First-principles data

Mg₃Au₂Sn (P4/mmm, #123), 197Au Mössbauer spectrum by r2SCAN -> quadrupole splitting (QS) at the Au site 0.28 mm/s, electric field gradient V_zz at Au 2.59 ×10²¹ V/m², η_Q(Au) 0.00
BiNi₂FeO₆ (R3, #146) by r2SCAN -> Curie–Weiss temperature -201 K
LiHgNpO₅ (C2/c, #15) by r2SCAN -> electric field gradient V_zz at Hg -60.4 ×10²¹ V/m², η_Q(Hg) 0.29
Sr2CuFeO3S (P4/nmm) by r2SCAN+SOC -> magnetic anisotropy constant K -0.20 MJ/m³, magnetic anisotropy energy (MAE) -0.15 meV per magnetic atom